Calculated properties

We ran rVV10 on In2GeTe4 (R-3m) and found that its formation energy is -0.19 eV/atom.